First-principles data

* AlGaIn8P6Sb4 (C2, #5), shear strain of +3% between the [100] and [010] directions: DFT-HSE06 mean nearest-neighbour distance 2.593 angstrom, shortest Sb nearest-neighbour distance 2.625 angstrom, longest center-to-vertex distance in the Sb coordination polyhedron 2.785 angstrom